Simulation summary

An H atom (of a hydroxyl; nearest O at 1.003 and 1.52 Å; its O has Ga at 1.83 Å (which has 4 O), Zn at 1.97 Å (4 O)) at interstitial H (charge -1; as a hydroxyl; nearest metals Zn at 2.4 Å, Ga at 2.5 Å, Ga at 2.5 Å, In at 2.7 Å and Zn at 3.2 Å) in amorphous form of InGaZnO4 was studied in r2SCAN (remark: such values missed their lab check, which had only other elements; a learned potential made the glass; metals trap two of the electrons, and in HSE06 such forms are almost never as stable as charge +1; includes a lasting rearrangement of the glass), where its ²H QCC (C_Q) equals 0.181 MHz and its electric field gradient asymmetry parameter equals 0.05. Within detailed balance with unit sticking on r2SCAN+rVV10//rev-vdW-DF2, HN(CH3)2/IrAl(110) with mixed Al/Ir termination (remark: the same calculation in rev-vdW-DF2 missed its lab check on binding energies) is found to have a lg(k_des/s⁻¹) at T = 200 °C of 4.1, a lg(k_des/s⁻¹) at T = 300 °C of 6.2 and a lg(k_des/s⁻¹) at T = 400 °C of 7.7. the gas-phase dissociative electron attachment e⁻ + Mo(tBu)Cl5 → Mo(tBu)Cl4 + Cl⁻ was studied in PBE0-D3(BJ)//ωB97X-D3(BJ) (remark: not checked against measurements; the neutral has a lower form), where its thermochemical threshold at 0 K equals -2.15 eV. Within transition-state theory on r2SCAN+rVV10, the reaction N-H* + MoCl5 → N-MoCl4* + HCl at a full inhibitor layer of pivalic acid (bound by tBuCOOH + NH2* → C5H9O2* + NH3; 3.4 per nm²), less one molecule per cell, on a-Si3N4 with 4.3 NH2/nm² and 4.3 NH/nm² (1.16 nm² periodic slab, gas held at 10 Pa) (remark: not checked against measurements; from a constrained structure, not a true saddle; its edge-sharing tetrahedra may be unusually reactive; one patch of a glass that a learned potential made; the slab has a lower form; the true top may be higher; with estimated vibrations) is found to have an Arrhenius activation energy E_a with the adsorbed state as initial state, T = 400 °C of 0.41 eV, a lg(A/s⁻¹) for the forward reaction of the adsorbed reactant, T = 400 °C of 13.2, a log10 of the first-order rate constant for reaction of the adsorbed species, in s⁻¹, at 400 °C of 10.1 and a log10 of the probability of reaction per gas-surface collision at 400 °C of -1.8. the aqueous reaction H3PO4 + SiH3(OSiH3) → P(O)(OH)2(OSiH3) + SiH3(OH) (undissociated molecules at 1 mol/L in pure water, no explicit solvent) was studied in ωB97M-V/SMD//B3LYP-D4 (remark: checked against only a few measurements), where its Δ_rG(25 °C) equals 8.7 kJ/mol and its change in electronic energy on reaction equals 6.1 kJ/mol. Within harmonic transition-state theory on RPBE//rev-vdW-DF2, the reaction CH2NH* → CH2N* + H* on Si/Ti-terminated C54-TiSi2(131) (axes a < b < c) is found to have a log10 k_f(200 °C) in s⁻¹ of -0.6, a log10 k_f(300 °C) in s⁻¹ of 1.9, a log10 k_f(400 °C) in s⁻¹ of 3.6, a log10 of the reverse reaction rate per site in s⁻¹ at unit coverages and 300 °C of -0.9 and a log10 of the reaction probability per incident gas molecule at 300 °C of -3.9. O-covered Ru(0001) surface (atomic O adlayer) (supercell area of 1.02 nm²) was studied in harmonic free energies on RPBE//rev-vdW-DF2 (remark: rough, and ignores reactions; a lower bound, as no denser layer was counted), where its equilibrium coverage at 200 °C and 10 Pa O2 equals 15.7 per nm². Within r2SCAN+rVV10, a free-standing (001) slab of tetragonal (P42/nmc) Hf0.5Zr0.5O2 with 4 cation layers (bare slab with cations ordered in alternating Hf and Zr planes, Miller indices for a 3.6 × 3.6 × 5.2 Å cell) (remark: not checked against measurements; it may have no barrier to the lower form; only metastable) is found to have a layer-resolved ECoN averaged over both slab faces, cation layer 1 from the surface of 4.6 and a layer-resolved ECoN averaged over both slab faces, cation layer 2 from the surface of 5.5. Within transition-state theory on HSE06-D3(BJ)//r2SCAN+rVV10, HfCl4 adsorbed on a full inhibitor layer of acetic acid (bound by AcOH + OH* → C2H3O2* + H2O; 6.7 per nm²), less one molecule per cell, on a-HfO2 (6.7 OH/nm²) (1.19 nm² periodic slab, gas held at 10 Pa) (remark: not checked against measurements; one patch of a glass that a learned potential made; with estimated vibrations) is found to have a log10 θ_eq of the intact molecule at 250 °C, neglecting reactions of 0.0. Within transition-state theory on optB88-vdW//r2SCAN+rVV10, the reaction C2H3O2* + H2O → AcOH + OH* at a full inhibitor layer of acetic acid (bound by AcOH + OH* → C2H3O2* + H2O; 4.5 per nm²) on hydroxylated monoclinic ZrO2(-111), with 4.5 bridging OH per nm² (1.33 nm² cell, gas at 10 Pa) (remark: r2SCAN+rVV10 missed its lab check on layers' densities and losses) is found to have an Arrhenius activation energy of the gaseous product's desorption step, 250 °C of 0.94 eV and a log10 of the desorption rate constant of the gaseous product in s⁻¹ at 250 °C of 9.6. Within r2SCAN+rVV10, Al0.83Sc0.17N (wurtzite), La content 8.33% of cation sites (stress-free, single Al36Sc8La4N48 special quasirandom structure, collective polarization reversal through the hexagonal-BN-like intermediate) is found to have a transition-state cell volume normalized per cation site of 22.42 Å^3, a c/a at the transition state of 1.258 and a calculated E_gap (at the transition state) of 1.93 eV. Within PBE0-D3(BJ) on r2SCAN+rVV10 geometries, the reaction Si-O + NH3 → Si-NH2 + H-O of one molecule with one Si-O bond in amorphous silicon oxycarbide with 9% C and no H (modelled as Si42C10O64) (lowest found in a search over such bonds) (remark: barely checked against measurements; the glass is a bond-switching model; probably about 0.2 eV too low, to judge by coupled cluster on molecules) is found to have a barrier height ΔE‡ relative to the infinitely separated molecule and glass of -0.47 eV. the reaction Co(Cp)* → Co* + (Cp)* on Si-terminated CoSi2(111) precovered with 16.1 Si per nm² (supercell area of 1.12 nm²) was studied in optB88-vdW//rev-vdW-DF2 (remark: this method puts whole depositions too far uphill), where its ΔE_rxn (species adsorbed separately) equals 1.11 eV. Within r2SCAN-D4//ωB97X-D3(BJ), the gas-phase dissociative electron attachment e⁻ + SbH2(NEtMe) → SbH(NEtMe)⁻ + H (remark: not checked against measurements) is found to have a thermochemical threshold at 0 K of 1.47 eV. NH(ads) on freestanding ML-MoS2 (non-dissociative adsorption, θ = 0.72 nm⁻²) was studied in r2SCAN+rVV10, where its E_def(surface) equals 0.05 eV, its ΔE_def of the adsorbate equals 0.01 eV, its adsorbate-slab interaction energy, excluding deformation energies equals -1.84 eV, its nonlocal dispersion component of E_ads equals -0.11 eV, its ΔE_ZPE on adsorption equals 0.17 eV and its highest harmonic vibrational frequency of the adsorbate equals 3442 1/cm. BHF adsorbed on the Mo(111) surface was studied in optB88-vdW//rev-vdW-DF2 (remark: the same calculation in rev-vdW-DF2 missed its lab check), where its E_f [BH3(g)/HF(g)/H2(g) reference] equals -2.84 eV.